DFT results

Within HSE, the Bi2PtSr6(10-10) surface (P-62m) (7.6 Å film) is found to have a work function φ of 2.6 eV.
the AlPt2SiZn4(11-20) surface (P-6m2) (8.4 Å film) was studied in r²SCAN, where its work function φ equals 4.7 eV.
Within LDA, the GePtSb(001) surface (P21/c) (5.8 Å film) is found to have a work function φ of 4.6 eV.
the CaFe2Si2(101) surface (I4/mmm) (10.8 Å film) was studied in LDA, where its work function φ equals 4.5 eV.
the CrFe2Rh3(010) surface (Cmmm) (5.6 Å film) was studied in GGA-PBEsol (remark: doubtful), where its work function φ equals 4.9 eV.
Within LDA, a (100) film of Sc2ZrIn (about 13 Å thick ({110} on the underlying tetragonal axes), with Ti for the outermost Sc) is found to have a work function φ of 3.9 eV.
the RhW(110) surface (P4/mmm) (11.6 Å film) was studied in MS-PBEl, where its work function φ equals 4.5 eV.
A (100) film of CaIrP (about 8 Å thick (on the ordered crystal's own axes), with La for the outermost Ca) was studied in r²SCAN, where its work function φ equals 3.0 eV.
A (11-20) slab of Cu3Sr (about 10 Å thick, with Ag for the outermost Cu) was studied in r²SCAN, where its work function φ equals 3.4 eV.
Within optB88-vdW, the AuBa(100) surface (Pnma) (16.5 Å film) is found to have a work function φ of 2.3 eV.
the Ag5Pt7(001) surface (C2/m) (6.9 Å film) was studied in HSE, where its work function φ equals 5.4 eV.
Within HISS, the Mo2NiRu(100) surface (I4/mmm) (5.7 Å film) is found to have a work function φ of 4.3 eV.
the MgZn2-type CaCd2(10-10) surface (10.3 Å film) was studied in GGA-PBEsol, where its work function φ equals 3.2 eV.
Within r²SCAN, the (100) surface of YMnFeSi2 (I-4m2) (3.8 Å film) (remark: doubtful) is found to have a work function φ of 3.8 eV.
Within r²SCAN, the Pt4RhV5(110) surface (P4/mmm) (5.7 Å film) is found to have a work function φ of 4.8 eV.
Within GGA-PBEsol, the NbPd8(100) surface (I4/mmm) (16.5 Å film) is found to have a work function φ of 4.8 eV.
the ordered Sr0.5Ca1.5Zn(110) surface (P4/mmm) (10.5 Å film) was studied in GGA-PBEsol, where its work function φ equals 2.9 eV.
the AlIr3V2(110) surface (P4/mmm) (7.9 Å film) was studied in HSEsol+SOC, where its work function φ equals 5.0 eV.
the RuTa4(110) surface (I4/m) (5.1 Å film) was studied in r²SCAN+D3(BJ)-ATM, where its work function φ equals 4.1 eV.
Within HSE, the Al12Si(001) surface (Im-3) (11.4 Å film) is found to have a work function φ of 4.1 eV.
Within HSE, the AlAuTa2(110) surface (P4mm) (10.1 Å film) is found to have a work function φ of 4.5 eV.
The (110) surface of FeW3 (Fm-3m) (6.5 Å film) was studied in GGA-PBEsol, where its work function φ equals 4.9 eV.
Within vdW-DF-C09, the Ca2IrZn6(0001) surface (P-3m1) (17.9 Å film) is found to have a work function φ of 3.5 eV.
the Mo11Ti(010) surface (Cmmm) (19.9 Å film) was studied in HSE, where its work function φ equals 4.6 eV.
A (110) slab of Cu2HfIn (about 9 Å thick, with Co for the outermost Cu) was studied in r²SCAN (remark: doubtful), where its work function φ equals 4.2 eV.
the Ga2LaSc2(100) surface (I4/mmm) (4.4 Å film) was studied in LDA, where its work function φ equals 2.9 eV.
Within r²SCAN, the Pt2ScSrZn(100) surface (I-4m2) (10.4 Å film) is found to have a work function φ of 3.5 eV.
A (110) slab of GaNiTa (about 12 Å thick, with Al for the outermost Ga) was studied in r²SCAN, where its work function φ equals 4.4 eV.
the CaPZr(100) surface (P4/nmm) (10.2 Å film) was studied in r²SCAN, where its work function φ equals 3.5 eV.
the Al2Au3(100) surface (Pnma) (6.0 Å film) was studied in r²SCAN+D4, where its work function φ equals 4.4 eV.
the AgPdSn4(101) surface (P4/mmm) (11.4 Å film) was studied in rev-vdW-DF2, where its work function φ equals 4.3 eV.
Within GGA-PBEsol, the Co2P2Zr(100) surface (I4/mmm) (3.7 Å film) is found to have a work function φ of 4.8 eV.